Simulation summary

crystal; space group; functional; Tc obtained by solving the anisotropic Eliashberg equations [K]; experiment
CoNiSi4; P4/mmm; anisotropic Eliashberg theory in PBEsol; 0.0; -
orthorhombic NaBa2O; Cmme, #67; anisotropic Eliashberg theory in PBEsol; 0.0; -
Sc2NbMoC4; R-3m; anisotropic Eliashberg theory in PBEsol; 10.7; -
cubic LiScRuGe; F-43m, #216; anisotropic Eliashberg theory in PBEsol; 3.6; -
ZrAl2Si; I4/mmm; anisotropic Eliashberg theory in PBEsol; 3.3; -
L21 Cu2ZrIn; -; anisotropic Eliashberg theory in PBEsol; 0.0; -
Sc2TiN3; P-3m1; anisotropic Eliashberg theory in PBEsol; 0.2; -
cubic Li2PdSi; F-43m, #216; anisotropic Eliashberg theory in PBEsol; 0.6; -
hexagonal LaAg3Al2; P6/mmm, #191; anisotropic Eliashberg theory in PBEsol; 1.8; -
cubic RaSr3; Pm-3m, #221; anisotropic Eliashberg theory in PBEsol; 0.0; -
cubic Na2AuPb; F-43m, #216; anisotropic Eliashberg theory in PBEsol; 0.4; -
trigonal KAuGeH; P3m1, #156; anisotropic Eliashberg theory in PBEsol; 1.1; -
hexagonal Ti3C2N; P63/mmc, #194; anisotropic Eliashberg theory in PBEsol; 0.6; -
RaBaPb2; Amm2; anisotropic Eliashberg theory in PBEsol; 0.0; -
tetragonal LiNbSiAs; P4/nmm, #129; anisotropic Eliashberg theory in PBEsol; 0.3; -
cubic Y2TcH6; Fm-3m, #225; anisotropic Eliashberg theory in PBEsol; 19.9; -
Cu3TiSe4; P-43m; anisotropic Eliashberg theory in PBEsol; 0.9; -
tetragonal Mg2HfTl; P4/mmm, #123; anisotropic Eliashberg theory in PBEsol; 0.0; -
orthorhombic LaReSi2; Cmcm, #63; anisotropic Eliashberg theory in PBEsol; 0.9; -
hexagonal ZrOsP; P-62m, #189; anisotropic Eliashberg theory in PBEsol; 17.4; superconducting temperature 7.4 K (C22 (Fe2P type))
hexagonal WC; -; anisotropic Eliashberg theory in PBEsol; 0.0; WC (fcc, Fm-3m): superconducting temperature 10 K
cubic YIn3Te4; Pm-3m, #221; anisotropic Eliashberg theory in PBEsol; 1.0; -
tetragonal LaCuSn3; I4mm, #107; anisotropic Eliashberg theory in PBEsol; 2.5; -
Sc2IrIn; P4/mmm; anisotropic Eliashberg theory in PBEsol; 0.0; -